formula  case  theory  remark  thermochemical threshold energy at 0 K [eV]
gas-phase dissociative ionization e⁻ + ZnMe(Me-amd) → ZnMe⁺ + Me-amd + 2 e⁻  Me-amd: N,N'-dimethylacetamidinato  PBE0-D3(BJ)//ωB97X-D3(BJ)  not checked against measurements  10.82
gas-phase dipolar dissociation e⁻ + YCl → Y⁺ + Cl⁻ + e⁻  -  r2SCAN-D4//ωB97X-D3(BJ)  not checked against measurements; a ground state's spin is unsure  7.58
gas-phase dissociative electron attachment e⁻ + InCpCl2 → InCl2⁻ + Cp  -  B2GP-PLYP-D3(BJ)//ωB97X-D3(BJ)  not checked against measurements  -1.03
gas-phase DEA reaction SnCl3Br + e⁻ → SnCl3 + Br⁻  -  r2SCAN-D4//ωB97X-D3(BJ)  not checked against measurements  -0.36
gas-phase ion-pair formation e⁻ + ZnCl(OiPr) → Zn(OiPr)⁺ + Cl⁻ + e⁻  -  B2GP-PLYP-D3(BJ)//ωB97X-D3(BJ)  not checked against measurements  8.96
gas-phase electron-impact ion-pair formation C5F10O + e⁻ → CF3C(O)C(CF3)2⁺ (weakly bound complex) + F⁻ + e⁻  parent molecule: perfluoro(3-methyl-2-butanone)  B2GP-PLYP-D3(BJ)//ωB97X-D3(BJ)  not checked against measurements  8.61
gas-phase dipolar dissociation e⁻ + MoH → Mo⁺ + H⁻ + e⁻  -  PBE0-D3(BJ)//ωB97X-D3(BJ)  not checked against measurements  8.87
gas-phase dissociative electron attachment e⁻ + AsH(NHMe)2 → As(NHMe)2 + H⁻  -  CCSD(T)//ωB97X-D3(BJ)  not checked against measurements  2.24
gas-phase dissociative ionization e⁻ + BCl2(NHMe) → BCl(NHMe) + Cl⁺ + 2 e⁻  -  CCSD(T)//ωB97X-D3(BJ)  not checked against measurements  18.06
neutral Cl-loss channel leading to the loose ion–neutral complex [GeCl·THF]⁻ in gas-phase DEA to GeCl2·THF  thf: tetrahydrofuran  ωB97M-V//ωB97X-D3(BJ)  not checked against measurements  3.33
the gas-phase dissociative ionization e⁻ + BClBr2 → BClBr + Br⁺ + 2 e⁻  -  B2GP-PLYP-D3(BJ)//ωB97X-D3(BJ)  not checked against measurements  15.87
gas-phase dissociative ionization e⁻ + BHEt → BH⁺ + C2H5 + 2 e⁻  -  CCSD(T)//ωB97X-D3(BJ)  not checked against measurements  13.08
gas-phase dissociative electron attachment e⁻ + ZnMe(OSiH3) → ZnMe⁻ + SiH3O  -  B2GP-PLYP-D3(BJ)//ωB97X-D3(BJ)  not checked against measurements  3.99
gas-phase EI fragmentation pathway SnCl3(NSi2H6) + e⁻ → [SnCl3]⁺ + NSi2H6 + 2e⁻  -  ωB97M-V//ωB97X-D3(BJ)  not checked against measurements  11.99
the gas-phase dissociative ionization e⁻ + WOBr4 → WOBr3 + Br⁺ + 2 e⁻  -  CCSD(T)//ωB97X-D3(BJ)  not checked against measurements; some of this molecule's thresholds have a large triples correction  13.73
gas-phase dissociative electron attachment e⁻ + Co(MeCp)H → CoH⁻ + MeCp  -  r2SCAN-D4//ωB97X-D3(BJ)  not checked against measurements; a ground state's spin is unsure  2.43
gas-phase ion-pair formation e⁻ + Al(vinyl)2 → Al(vinyl)⁺ + C2H3⁻ + e⁻  -  B2GP-PLYP-D3(BJ)//ωB97X-D3(BJ)  not checked against measurements  9.42
gas-phase dissociative electron attachment e⁻ + GaMe(NH2) → GaMe + NH2⁻  -  CCSD(T)//ωB97X-D3(BJ)  not checked against measurements  1.38
gas-phase DEA reaction Si(CF3)Cl2 + e⁻ → Si(CF3)Cl + Cl⁻  -  ωB97M-V//ωB97X-D3(BJ)  not checked against measurements  -0.47
gas-phase dissociative electron attachment e⁻ + SiH2=NH → SiH2 + NH⁻  parent molecule: silanimine  PBE0-D3(BJ)//ωB97X-D3(BJ)  not checked against measurements  4.36
gas-phase dissociative ionization e⁻ + NiCl2(NMe3) → NiCl2 + NMe3⁺ + 2 e⁻  -  r2SCAN-D4//ωB97X-D3(BJ)  not checked against measurements  8.83
the gas-phase ion-pair formation e⁻ + GaCl3(C2H4) → GaCl2(C2H4)⁺ + Cl⁻ + e⁻  -  ωB97M-V//ωB97X-D3(BJ)  not checked against measurements  7.65
the gas-phase dissociative electron attachment e⁻ + LuF → Lu + F⁻  -  B2GP-PLYP-D3(BJ)//ωB97X-D3(BJ)  not checked against measurements; includes a large, rough spin-orbit shift; an atom's spin-orbit lowering may be too small  4.07
dissociative electron attachment to gas-phase ClF2 yielding ClF⁻ + F  -  PBE0-D3(BJ)//ωB97X-D3(BJ)  not checked against measurements  -1.53
dissociative (e,2e) ionization of gas-phase GeF3(NH2) to NH2⁺ and neutral GeF3  -  r2SCAN-D4//ωB97X-D3(BJ)  not checked against measurements  14.68
gas-phase dissociative electron attachment e⁻ + MoCpH(CO)3 → MoCpH(CO)2⁻ + CO  -  ωB97M-V//ωB97X-D3(BJ)  not checked against measurements  0.28
gas-phase dissociative electron attachment e⁻ + NEt3 → CH3CHN(CH2CH3)2⁻ + H  parent molecule: triethylamine  r2SCAN-D4//ωB97X-D3(BJ)  not checked against measurements  3.95
polar dissociation of an isolated CHClI2 molecule to CHI2⁺ and Cl⁻ by electron impact  -  r2SCAN-D4//ωB97X-D3(BJ)  not checked against measurements  7.17
the gas-phase dissociative electron attachment e⁻ + MoOF4 → MoOF3 + F⁻  -  PBE0-D3(BJ)//ωB97X-D3(BJ)  not checked against measurements  1.07
the gas-phase dissociative electron attachment e⁻ + SiCl2(NH2)2 → SiCl2(NH2)⁻ + NH2  -  CCSD(T)//ωB97X-D3(BJ)  not checked against measurements  2.53
BiI + I⁺ + 2e⁻ channel in the electron ionization of gas-phase BiI2  -  CCSD(T)//ωB97X-D3(BJ)  not checked against measurements  11.82
the gas-phase ion-pair formation e⁻ + HfCl2(NH2) → HfCl2⁺ + NH2⁻ + e⁻  -  B2GP-PLYP-D3(BJ)//ωB97X-D3(BJ)  not checked against measurements  11.39